Relaxed structures from a DFT study of these cases:
- an O vacancy with added 2 H near the interface of SiO2 on the polar faces of 4H-SiC
- an O vacancy near the interface of SiO2 on the polar faces of 4H-SiC

They can include metastable forms and reference structures, such as a clean host or a free molecule. Learned potentials proposed many of the starting structures, and made any amorphous part.

A periodic cell (C91H10O62Si120, charge +2), relaxed in HSE06:
283
Lattice="11.0972 0 0 -0.4268 11.089 0 -0.8096 0.6209 25.9901" pbc="T T T"
C 4.026 4.654 0.501
C 4.918 1.666 0.645
C 0.874 5.36 0.564
C 3.165 7.661 0.6
C 7.951 1.071 0.745
C 6.155 6.873 0.727
C 8.264 9.057 0.722
C 10.83 0.143 0.777
C 1.862 2.422 0.759
C 9.978 3.079 0.845
C 7.01 3.915 0.79
C 0.167 8.313 0.819
C 5.294 9.844 0.789
C 2.305 10.598 0.759
C 9.162 6.066 0.88
Si 2.692 5.88 1.12
Si 3.608 2.914 1.257
Si 5.717 5.15 1.324
Si 7.023 10.346 1.301
Si 1.441 0.696 1.402
Si 6.58 2.198 1.366
Si 0.584 3.64 1.363
Si 7.847 7.345 1.377
Si 4.884 8.11 1.361
Si 1.881 8.858 1.352
Si 9.964 9.528 1.411
Si 4.025 11.073 1.378
Si 8.692 4.339 1.47
Si -0.252 6.618 1.486
Si 9.602 1.373 1.554
C 2.723 5.87 3.079
C 6.58 2.168 3.241
C 3.605 2.921 3.163
C 0.604 3.654 3.235
C 5.708 5.128 3.203
C 7.866 7.336 3.246
C 4.865 8.093 3.222
C 1.896 8.83 3.227
C 7.023 10.333 3.204
C 4.022 11.06 3.244
C 1.455 0.695 3.264
C 8.71 4.365 3.309
C -0.234 6.596 3.311
C 9.988 9.544 3.274
C 9.587 1.408 3.362
Si 2.326 4.155 3.819
Si 4.425 6.36 3.823
Si 6.157 0.448 3.88
Si 3.172 1.201 3.872
Si 0.201 1.928 3.928
Si 8.276 2.646 3.929
Si 5.294 3.403 3.86
Si 10.427 4.866 3.916
Si 7.417 5.615 3.884
Si 1.487 7.097 3.861
Si 9.567 7.829 3.914
Si 6.582 8.591 3.856
Si 3.595 9.331 3.878
Si 0.607 10.05 3.896
Si 8.713 10.767 3.929
C 5.301 3.396 5.746
C 2.331 4.147 5.723
C 4.436 6.359 5.719
C 1.485 7.092 5.745
C 6.578 8.582 5.741
C 6.158 0.433 5.76
C 3.173 1.191 5.761
C 0.192 1.922 5.792
C 8.281 2.644 5.79
C 10.431 4.866 5.778
C 7.426 5.614 5.758
C 9.573 7.824 5.781
C 3.596 9.322 5.76
C 0.612 10.048 5.777
C 8.713 10.77 5.793
Si 1.471 0.688 6.413
Si 9.569 1.412 6.402
Si 6.57 2.151 6.397
Si 3.6 2.911 6.395
Si 0.631 3.649 6.393
Si 8.714 4.377 6.39
Si 5.713 5.128 6.371
Si 2.75 5.861 6.391
Si -0.225 6.596 6.384
Si 7.852 7.345 6.38
Si 4.871 8.082 6.379
Si 1.898 8.816 6.4
Si 10.002 9.548 6.417
Si 7.003 10.294 6.413
Si 4.025 11.043 6.403
C 5.714 5.127 8.245
C -0.219 6.597 8.25
C 7.852 7.348 8.244
C 1.469 0.686 8.293
C 9.569 1.405 8.263
C 6.569 2.14 8.267
C 3.602 2.901 8.285
C 0.637 3.643 8.261
C 8.721 4.372 8.256
C 2.749 5.856 8.279
C 4.876 8.077 8.265
C 1.898 8.811 8.281
C 10.004 9.55 8.289
C 7.004 10.294 8.293
C 4.024 11.035 8.289
Si 6.981 3.872 8.844
Si 9.154 6.13 8.834
Si 7.865 0.932 8.927
Si 4.871 1.666 8.949
Si 1.901 2.415 8.933
Si 10.033 3.12 8.859
Si 4.023 4.622 8.925
Si 1.044 5.36 8.92
Si 6.154 6.845 8.897
Si 3.18 7.579 8.924
Si 0.19 8.315 8.912
Si 8.288 9.06 8.914
Si 5.298 9.797 8.93
Si 2.322 10.537 8.923
Si -0.672 11.28 8.919
C 10.046 3.104 10.713
C 6.974 3.858 10.689
C 9.155 6.131 10.677
C 7.871 0.933 10.829
C 1.9 2.42 10.833
C 4.03 4.619 10.825
C 1.045 5.352 10.822
C 6.158 6.84 10.788
C 3.186 7.577 10.823
C 0.187 8.305 10.795
C 8.289 9.055 10.8
C 5.301 9.793 10.828
C 2.318 10.534 10.805
C -0.676 11.285 10.804
C 4.871 1.66 10.87
Si 8.725 4.364 11.098
Si 1.464 0.685 11.415
Si 5.763 5.102 11.395
Si -0.264 6.57 11.403
Si 7.875 7.308 11.394
Si 1.89 8.808 11.424
Si 10.006 9.552 11.402
Si 7.014 10.288 11.444
Si 9.579 1.435 11.461
Si 6.597 2.173 11.456
Si 3.593 2.91 11.505
Si 0.596 3.631 11.463
Si 2.757 5.853 11.459
Si 4.894 8.069 11.47
Si 4.013 11.007 11.483
C 8.732 4.343 12.819
C 1.469 0.683 13.271
C 5.811 5.086 13.273
C -0.29 6.536 13.3
C 7.896 7.274 13.286
C 1.874 8.8 13.297
C 10.01 9.563 13.269
C 7.016 10.282 13.328
C 9.576 1.458 13.434
C 6.614 2.18 13.386
C 0.557 3.631 13.414
C 2.778 5.864 13.361
C 4.914 8.059 13.409
C 4.011 10.984 13.402
C 3.576 2.926 13.463
Si 10.187 4.797 13.848
Si 7.633 5.441 13.794
Si 9.591 7.818 13.848
Si 8.349 2.886 13.877
Si 4.549 6.302 13.924
Si 1.415 7.076 13.898
Si 0.612 10.048 13.885
Si 8.723 10.779 13.933
Si 6.163 0.427 13.957
Si 3.156 1.152 13.963
Si 0.217 1.878 13.996
Si 5.342 3.418 13.96
Si 2.242 4.199 14.038
Si 6.66 8.53 13.964
Si 3.552 9.218 14.036
C 8.713 4.412 15.134
H 1.259 7.145 15.346
O 9.539 7.945 15.48
O 0.669 10.21 15.531
O 6.055 0.405 15.574
O 2.948 1.032 15.596
O 5.505 3.627 15.594
O 4.781 6.162 15.557
O 6.99 8.563 15.597
O 8.731 10.516 15.566
O 0.417 1.655 15.66
O 1.997 4.479 15.661
O 3.332 8.936 15.659
Si 8.487 9.004 16.124
Si 1.524 0.542 16.21
H 8.697 4.452 16.219
Si 5.181 4.913 16.514
Si 6.22 0.714 17.127
H 10.401 1.711 17.073
Si 2.406 5.136 17.083
O 2.434 6.746 17.105
Si 3.08 8.238 17.109
O 7.451 1.742 17.3
O 3.881 4.574 17.419
O 4.898 1.439 17.732
O 6.267 5.27 17.658
O 8.752 8.939 17.7
O 4.528 8.172 17.819
O 1.21 11.486 17.819
O 10.025 1.519 17.944
O 6.066 10.388 17.878
O 2.084 9.086 18.07
O 1.515 4.577 18.329
Si 8.603 2.108 18.355
O 8.706 3.729 18.517
O 8.94 6.452 18.692
Si 5.578 9.053 18.652
Si 8.392 7.964 18.923
Si 1.489 10.317 18.922
Si 4.573 2.19 19.122
O 6.788 8.065 19.073
O 2.999 2.545 19.247
Si 5.862 5.027 19.242
O 5.464 3.477 19.422
Si 8.668 5.046 19.447
Si 1.893 3.637 19.587
H 4.824 5.927 19.738
O 0.095 10.005 19.689
O 8.171 1.394 19.753
O 4.877 9.541 20.017
O 0.531 2.936 20.132
O 7.213 5.204 20.13
O 2.516 10.658 20.153
O 4.982 1.151 20.28
O 9.096 8.524 20.268
O 9.778 4.813 20.617
Si 4.061 10.76 20.658
Si 10.095 9.66 20.799
O 2.422 4.531 20.89
Si -0.555 3.507 21.167
Si 8.642 1.097 21.251
O 9.232 10.919 21.329
O 9.513 2.41 21.706
O 0.982 6.57 21.702
Si 1.6 5.122 22.119
O -0.219 8.975 22.1
O 7.336 0.909 22.205
O 4.475 10.698 22.231
O 0.337 4.113 22.46
Si 0.322 7.632 22.71
Si 5.607 11.51 23.063
O 2.427 5.496 23.529
H -0.868 4.216 23.55
O -0.667 6.848 23.704
H 2.072 6.825 23.69
O 1.673 7.798 23.755
O 5.247 1.561 23.885
O 4.088 3.713 24.178
O 9.787 2.027 24.313
O 9.583 4.469 24.276
O 4.977 6.071 24.289
O 4.134 8.412 24.324
O 2.296 10.158 24.285
O 6.158 10.596 24.268
O -0.014 11.262 24.342
O 2.617 1.621 24.365
O 6.802 8.188 24.361
O 8.717 10.374 24.356
Si 3.674 5.16 24.649
Si 4.08 2.219 24.756
Si 2.646 8.711 24.816
Si 5.395 7.538 24.87
Si 7.326 9.677 24.863
Si 1.473 11.381 24.922
Si 9.625 11.615 24.915
Si 10.052 5.998 25.016
Si 8.899 3.061 25.17
O 7.51 2.134 25.349
O 8.578 6.51 25.446
H 1.008 3.022 25.653
H 6.266 4.527 25.687
H -0.686 8.895 25.714
H 4.495 10.492 25.687

A periodic cell (C91H10O62Si120, charge +1, net moment 1 μB), relaxed in HSE06:
283
Lattice="11.0972 0 0 -0.4268 11.089 0 -0.8096 0.6209 25.9901" pbc="T T T"
C 4.011 4.651 0.504
C 0.89 5.393 0.621
C 3.154 7.658 0.597
C 4.903 1.655 0.656
C 6.15 6.859 0.747
C 8.247 9.053 0.745
C 10.81 0.151 0.789
C 7.903 0.986 0.835
C 1.838 2.422 0.755
C 9.911 3.063 0.784
C 6.989 3.89 0.804
C 0.149 8.319 0.836
C 5.278 9.827 0.819
C 2.283 10.603 0.767
C 9.171 6.054 0.873
Si 2.677 5.879 1.135
Si 3.584 2.908 1.25
Si 0.525 3.632 1.313
Si 5.706 5.133 1.328
Si 1.864 8.859 1.349
Si 1.412 0.701 1.403
Si 6.565 2.171 1.392
Si 8.687 4.322 1.449
Si 7.853 7.331 1.377
Si 4.871 8.095 1.369
Si 9.951 9.539 1.412
Si 7.001 10.315 1.37
Si 4.007 11.065 1.383
Si 9.578 1.385 1.529
Si -0.257 6.62 1.506
C 2.718 5.868 3.095
C 3.588 2.916 3.164
C 0.578 3.647 3.216
C 5.695 5.12 3.213
C 4.852 8.083 3.236
C 1.885 8.827 3.232
C 1.44 0.694 3.271
C 6.561 2.16 3.267
C 8.695 4.362 3.306
C -0.247 6.598 3.332
C 7.858 7.327 3.255
C 9.974 9.544 3.284
C 7.003 10.308 3.254
C 4.007 11.054 3.254
C 9.573 1.408 3.361
Si 2.301 4.149 3.805
Si 4.414 6.351 3.83
Si 6.142 0.438 3.894
Si 3.155 1.197 3.87
Si 0.18 1.928 3.92
Si 8.267 2.642 3.925
Si 5.278 3.397 3.864
Si 10.411 4.86 3.908
Si 7.409 5.605 3.882
Si 1.477 7.094 3.864
Si 9.555 7.828 3.92
Si 6.57 8.573 3.873
Si 3.582 9.325 3.881
Si 0.594 10.049 3.894
Si 8.702 10.77 3.932
C 2.316 4.142 5.72
C 4.426 6.353 5.73
C 6.145 0.427 5.775
C 3.162 1.187 5.765
C 0.181 1.919 5.794
C 8.27 2.641 5.795
C 5.287 3.393 5.755
C 10.42 4.862 5.78
C 7.416 5.608 5.764
C 1.476 7.09 5.752
C 9.561 7.823 5.791
C 6.567 8.57 5.758
C 3.586 9.317 5.768
C 0.602 10.044 5.782
C 8.704 10.768 5.802
Si 1.459 0.686 6.41
Si 9.559 1.41 6.4
Si 6.56 2.148 6.396
Si 3.586 2.908 6.391
Si 0.619 3.645 6.388
Si 8.705 4.372 6.388
Si 5.704 5.123 6.373
Si 2.739 5.855 6.388
Si -0.236 6.591 6.381
Si 7.843 7.337 6.384
Si 4.86 8.076 6.384
Si 1.888 8.813 6.4
Si 9.992 9.546 6.417
Si 6.994 10.288 6.414
Si 4.013 11.039 6.405
C 1.461 0.683 8.296
C 9.562 1.403 8.267
C 6.562 2.137 8.271
C 3.593 2.898 8.287
C 0.629 3.641 8.262
C 8.714 4.369 8.26
C 5.707 5.123 8.25
C 2.741 5.852 8.281
C -0.227 6.593 8.252
C 7.845 7.343 8.251
C 4.868 8.074 8.272
C 1.89 8.808 8.285
C 9.996 9.547 8.294
C 6.997 10.29 8.299
C 4.015 11.032 8.294
Si 6.975 3.869 8.844
Si 9.148 6.126 8.835
Si 7.858 0.929 8.926
Si 4.864 1.663 8.946
Si 1.893 2.413 8.93
Si 10.025 3.117 8.857
Si 4.016 4.619 8.923
Si 1.037 5.357 8.917
Si 6.147 6.842 8.898
Si 3.171 7.576 8.922
Si 0.183 8.311 8.911
Si 8.282 9.056 8.914
Si 5.291 9.794 8.93
Si 2.313 10.534 8.922
Si -0.68 11.278 8.918
C 10.041 3.101 10.714
C 6.971 3.856 10.691
C 9.152 6.128 10.679
C 7.866 0.931 10.832
C 1.895 2.418 10.832
C 4.026 4.617 10.825
C 1.041 5.35 10.822
C 6.154 6.838 10.79
C 3.181 7.576 10.823
C 0.183 8.303 10.797
C 8.285 9.052 10.803
C 5.297 9.792 10.829
C 2.313 10.532 10.807
C -0.681 11.283 10.806
C 4.867 1.659 10.87
Si 8.721 4.362 11.097
Si 1.46 0.684 11.412
Si 5.76 5.1 11.392
Si -0.268 6.567 11.401
Si 7.871 7.306 11.393
Si 1.886 8.806 11.423
Si 10.003 9.55 11.402
Si 7.011 10.286 11.443
Si 9.575 1.433 11.461
Si 6.593 2.171 11.454
Si 3.59 2.909 11.499
Si 0.592 3.629 11.46
Si 2.754 5.852 11.454
Si 4.89 8.068 11.467
Si 4.009 11.006 11.479
C 8.731 4.341 12.819
C 1.468 0.683 13.268
C 5.81 5.085 13.271
C -0.291 6.534 13.3
C 7.894 7.272 13.286
C 1.873 8.8 13.297
C 10.01 9.561 13.27
C 7.016 10.28 13.329
C 9.574 1.456 13.438
C 6.612 2.179 13.387
C 0.556 3.631 13.411
C 2.779 5.865 13.356
C 4.914 8.059 13.406
C 4.011 10.985 13.399
C 3.576 2.927 13.456
Si 10.186 4.796 13.846
Si 7.631 5.44 13.793
Si 9.591 7.815 13.847
Si 8.348 2.884 13.877
Si 4.549 6.302 13.919
Si 1.415 7.075 13.895
Si 0.612 10.049 13.884
Si 8.723 10.776 13.936
Si 6.164 0.426 13.955
Si 3.156 1.154 13.954
Si 0.216 1.878 13.994
Si 5.341 3.418 13.958
Si 2.244 4.199 14.027
Si 6.66 8.528 13.963
Si 3.553 9.22 14.03
C 8.712 4.41 15.135
H 1.258 7.144 15.343
O 9.54 7.939 15.478
O 0.673 10.216 15.53
O 6.064 0.399 15.572
O 2.954 1.04 15.586
O 5.503 3.63 15.592
O 2.008 4.485 15.646
O 4.79 6.167 15.552
O 6.991 8.556 15.596
O 8.73 10.507 15.569
O 0.421 1.66 15.657
O 3.344 8.946 15.654
Si 8.487 8.994 16.127
Si 1.532 0.55 16.203
H 8.696 4.45 16.22
Si 5.19 4.92 16.512
Si 6.234 0.707 17.125
H 10.401 1.704 17.083
Si 2.414 5.148 17.065
O 2.446 6.759 17.09
Si 3.098 8.247 17.105
O 7.458 1.742 17.297
O 3.887 4.59 17.413
O 4.906 1.423 17.725
O 6.281 5.274 17.651
O 8.756 8.918 17.7
O 4.549 8.171 17.808
O 1.234 11.501 17.807
O 10.022 1.492 17.948
O 6.09 10.38 17.87
O 2.104 9.098 18.061
O 1.506 4.584 18.287
Si 8.606 2.095 18.367
O 8.722 3.716 18.524
O 8.952 6.433 18.7
Si 5.594 9.051 18.652
Si 8.409 7.947 18.933
Si 1.496 10.328 18.909
Si 4.58 2.189 19.108
O 6.803 8.065 19.088
O 3.013 2.567 19.211
Si 5.886 5.019 19.238
O 5.489 3.467 19.393
Si 8.695 5.027 19.467
Si 1.903 3.657 19.551
O 0.081 10.025 19.628
H 4.847 5.916 19.735
O 8.159 1.378 19.754
O 4.87 9.547 19.998
O 0.551 2.937 20.081
O 7.232 5.189 20.131
O 2.51 10.66 20.15
O 4.972 1.155 20.273
O 9.135 8.501 20.266
O 9.807 4.789 20.629
Si 4.058 10.763 20.656
O 2.45 4.594 20.811
Si -0.975 9.662 20.778
Si -0.514 3.478 21.163
Si 8.648 1.081 21.254
O 9.225 10.892 21.307
O 9.559 2.37 21.669
O 0.93 6.545 21.734
O -0.115 9.022 22.035
Si 1.643 5.123 22.084
O 7.336 0.894 22.199
O 4.476 10.69 22.22
O 0.461 4.034 22.399
Si 0.388 7.696 22.721
Si 5.609 11.498 23.068
O 2.479 5.486 23.478
H -0.46 4.314 23.624
H 2.223 6.885 23.561
O 1.837 7.842 23.628
O 5.226 1.546 23.866
O -0.581 7.142 23.851
O 4.123 3.716 24.206
O 9.633 2.063 24.305
O 10.008 4.615 24.317
O 4.949 6.111 24.289
O 2.228 10.167 24.297
O 6.141 10.557 24.251
O -0.058 11.374 24.349
O 2.619 1.631 24.373
O 6.825 8.178 24.396
O 4.181 8.494 24.374
O 8.711 10.39 24.38
Si 3.677 5.161 24.653
Si 4.086 2.214 24.767
Si 2.669 8.74 24.82
Si 9.986 0.61 24.919
Si 5.406 7.555 24.895
Si 7.329 9.685 24.882
Si 1.429 11.413 24.929
Si 8.577 3.112 25.027
Si -0.938 6.075 25.025
O 7.424 1.893 25.447
O 8.644 6.514 25.451
H 0.973 3.008 25.65
H 6.258 4.489 25.699
H -0.71 8.894 25.732
H 4.516 10.488 25.718

A periodic cell (C91H10O62Si120), relaxed in HSE06:
283
Lattice="11.0972 0 0 -0.4268 11.089 0 -0.8096 0.6209 25.9901" pbc="T T T"
C 4.063 4.651 0.533
C 4.936 1.64 0.656
C 1.036 5.352 0.742
C 6.151 6.877 0.719
C 3.168 7.641 0.662
C 8.266 9.048 0.721
C 10.847 0.132 0.775
C 7.953 1.048 0.765
C 1.891 2.396 0.752
C 10.003 3.071 0.762
C 7.026 3.897 0.794
C 9.162 6.064 0.774
C 0.179 8.31 0.8
C 5.301 9.828 0.8
C 2.313 10.576 0.766
Si 3.63 2.909 1.243
Si 2.767 5.873 1.226
Si 0.61 3.624 1.323
Si 5.738 5.141 1.313
Si 7.026 10.338 1.301
Si 1.457 0.681 1.385
Si 6.592 2.184 1.374
Si 8.735 4.327 1.391
Si -0.218 6.582 1.38
Si 7.852 7.332 1.359
Si 4.874 8.101 1.356
Si 1.888 8.836 1.357
Si 9.98 9.517 1.384
Si 4.029 11.054 1.372
Si 9.633 1.386 1.501
C 3.621 2.91 3.167
C 0.62 3.634 3.225
C 5.73 5.125 3.209
C 2.771 5.863 3.156
C 7.875 7.332 3.239
C 4.88 8.086 3.235
C 1.901 8.821 3.24
C 7.032 10.325 3.209
C 4.032 11.048 3.25
C 1.468 0.685 3.263
C 9.603 1.407 3.334
C 6.59 2.163 3.253
C 8.735 4.367 3.263
C -0.23 6.585 3.255
C 9.999 9.537 3.262
Si 2.34 4.141 3.817
Si 4.456 6.356 3.845
Si 1.49 7.083 3.845
Si 6.593 8.584 3.847
Si 6.168 0.44 3.872
Si 3.184 1.192 3.861
Si 0.213 1.922 3.907
Si 8.298 2.646 3.893
Si 5.308 3.4 3.852
Si 10.447 4.861 3.874
Si 7.441 5.606 3.858
Si 9.585 7.815 3.88
Si 3.604 9.319 3.873
Si 0.616 10.043 3.883
Si 8.727 10.767 3.902
C 5.312 3.391 5.75
C 2.342 4.134 5.729
C 7.444 5.605 5.748
C 4.458 6.355 5.741
C 1.49 7.083 5.742
C 6.592 8.575 5.742
C 6.168 0.426 5.76
C 3.184 1.183 5.761
C 0.203 1.913 5.785
C 8.297 2.642 5.772
C 10.445 4.86 5.758
C 9.587 7.817 5.765
C 3.607 9.313 5.765
C 0.621 10.042 5.775
C 8.725 10.767 5.78
Si 1.481 0.681 6.4
Si 9.581 1.407 6.382
Si 6.585 2.147 6.379
Si 3.611 2.903 6.387
Si 0.641 3.641 6.376
Si 8.731 4.371 6.369
Si 5.732 5.121 6.365
Si 2.762 5.854 6.379
Si -0.216 6.587 6.366
Si 7.867 7.337 6.361
Si 4.886 8.078 6.377
Si 1.906 8.808 6.387
Si 10.011 9.541 6.396
Si 7.016 10.288 6.398
Si 4.036 11.036 6.394
C 8.734 4.365 8.247
C 5.728 5.12 8.245
C -0.211 6.589 8.242
C 7.864 7.341 8.236
C 1.479 0.679 8.289
C 9.579 1.399 8.254
C 6.582 2.134 8.26
C 3.614 2.894 8.285
C 0.646 3.637 8.254
C 2.76 5.849 8.277
C 4.888 8.074 8.269
C 1.907 8.805 8.277
C 10.012 9.543 8.28
C 7.015 10.288 8.288
C 4.035 11.029 8.288
Si 10.043 3.113 8.846
Si 6.994 3.865 8.834
Si 9.164 6.122 8.822
Si 7.877 0.926 8.915
Si 4.883 1.66 8.94
Si 1.91 2.409 8.923
Si 4.034 4.616 8.916
Si 1.054 5.353 8.908
Si 6.166 6.839 8.888
Si 3.189 7.573 8.915
Si 0.198 8.308 8.898
Si 8.298 9.053 8.902
Si 5.309 9.793 8.923
Si 2.332 10.531 8.914
Si -0.663 11.274 8.905
C 10.055 3.097 10.706
C 6.985 3.852 10.683
C 9.164 6.124 10.669
C 7.88 0.927 10.824
C 1.909 2.413 10.828
C 4.039 4.612 10.822
C 1.053 5.345 10.816
C 6.167 6.835 10.783
C 3.194 7.571 10.819
C 0.195 8.299 10.787
C 8.296 9.049 10.794
C 5.31 9.789 10.826
C 2.328 10.528 10.802
C -0.667 11.278 10.796
C 4.88 1.655 10.867
Si 8.734 4.358 11.089
Si 1.472 0.679 11.407
Si 6.607 2.168 11.449
Si 5.773 5.096 11.385
Si -0.256 6.564 11.392
Si 7.883 7.302 11.384
Si 1.898 8.802 11.416
Si 10.014 9.546 11.391
Si 7.021 10.284 11.438
Si 9.589 1.429 11.453
Si 3.601 2.904 11.5
Si 0.604 3.624 11.456
Si 2.765 5.846 11.452
Si 4.902 8.064 11.463
Si 4.021 11.002 11.48
C 8.741 4.337 12.812
C 1.476 0.677 13.265
C 5.819 5.08 13.264
C -0.283 6.53 13.291
C 7.902 7.268 13.277
C 1.879 8.795 13.29
C 10.017 9.557 13.26
C 7.021 10.28 13.327
C 9.584 1.451 13.43
C 6.622 2.177 13.379
C 0.564 3.624 13.409
C 2.786 5.858 13.356
C 4.92 8.055 13.404
C 4.018 10.98 13.404
C 3.582 2.92 13.464
Si 10.194 4.792 13.841
Si 7.64 5.436 13.787
Si 9.598 7.812 13.838
Si 8.357 2.881 13.871
Si 4.557 6.296 13.919
Si 1.422 7.07 13.89
Si 0.617 10.043 13.88
Si 8.73 10.772 13.929
Si 6.17 0.429 13.963
Si 3.159 1.144 13.968
Si 0.225 1.87 13.995
Si 5.35 3.413 13.956
Si 2.247 4.195 14.04
Si 6.666 8.524 13.957
Si 3.556 9.213 14.033
C 8.72 4.407 15.128
H 1.26 7.14 15.337
O 4.799 6.157 15.547
O 9.544 7.936 15.467
O 0.665 10.203 15.525
O 6.063 0.439 15.58
O 2.944 1.016 15.599
O 5.516 3.625 15.586
O 6.996 8.554 15.587
O 8.738 10.503 15.559
O 0.425 1.647 15.656
O 1.993 4.477 15.657
O 3.324 8.936 15.651
Si 8.493 8.991 16.121
Si 1.52 0.527 16.226
H 8.703 4.447 16.213
Si 5.189 4.909 16.513
Si 6.216 0.736 17.144
H 10.391 1.748 17.073
Si 2.404 5.129 17.09
O 2.444 6.742 17.078
Si 3.073 8.238 17.109
O 7.443 1.763 17.33
O 3.883 4.566 17.399
O 4.881 1.442 17.747
O 6.273 5.265 17.651
O 8.76 8.916 17.689
O 4.527 8.181 17.797
O 1.195 11.457 17.83
O 10.014 1.52 17.932
O 6.067 10.391 17.857
O 2.072 9.075 18.067
O 1.518 4.592 18.331
Si 8.608 2.123 18.388
O 8.718 3.743 18.535
Si 5.578 9.056 18.636
O 8.947 6.443 18.711
Si 8.389 7.953 18.926
O 6.779 8.05 19.03
Si 1.471 10.289 18.952
Si 4.55 2.202 19.142
Si 5.872 5.022 19.241
O 2.991 2.598 19.276
O 5.481 3.469 19.407
Si 8.69 5.042 19.498
Si 1.888 3.706 19.65
H 4.822 5.919 19.714
O 0.092 9.957 19.723
O 8.186 1.399 19.772
O 4.877 9.546 19.992
O 7.211 5.212 20.133
O 0.524 3.002 20.162
O 2.521 10.643 20.154
O 4.96 1.152 20.289
O 9.045 8.543 20.263
O 9.762 4.819 20.683
Si 4.065 10.751 20.671
O 2.432 4.638 20.891
Si 10.086 9.619 20.856
Si 8.681 1.111 21.275
Si -0.511 3.554 21.288
O 9.242 10.914 21.329
O 9.56 2.401 21.716
O 1.02 6.644 21.808
O -0.319 8.91 22.144
O 7.351 0.909 22.196
Si 1.641 5.196 22.198
O 4.521 10.666 22.224
O 0.423 4.14 22.492
Si 0.163 7.543 22.843
H 7.61 6.37 22.931
Si 5.616 11.54 23.058
O 10.052 6.625 23.4
O 2.493 5.453 23.554
O 5.21 1.605 23.788
Si 8.634 6.01 23.9
O 8.563 4.377 24.043
O 1.133 7.851 24.11
O 9.71 2.056 24.333
O 4.139 3.72 24.267
O 5.052 6.028 24.325
O 3.904 8.207 24.298
O 6.623 8.317 24.3
O 2.31 10.099 24.335
O 6.145 10.713 24.328
O -0.018 11.303 24.343
O 2.642 1.581 24.376
O 8.691 10.406 24.363
Si 3.673 5.186 24.641
Si 4.09 2.213 24.757
Si 5.288 7.549 24.849
Si 2.41 8.561 24.805
Si 7.287 9.726 24.865
Si 1.483 11.337 24.915
Si 9.614 11.663 24.905
Si 8.716 3.124 25.051
O 8.38 6.698 25.338
O 7.398 2.126 25.376
H 1.026 2.999 25.646
H 0.175 5.989 25.636
H 6.231 4.494 25.691
H -0.643 8.909 25.694
H 4.465 10.455 25.698
